First-principles data

| Compound | Space group | System | Functional | Lower H vibrational frequency ħω normal to the jump path in a rigid host lattice [meV] | Energy ħω of the higher of the two H modes transverse to the diffusion path (frozen lattice) [meV] |
|---|---|---|---|---|---|
| NbSi2 | P6222 | H migration by the interstitial mechanism, at the highest saddle for diffusion along [001], H next to 2 Si and 1 Nb | r2SCAN meta-GGA | 169 | 209 |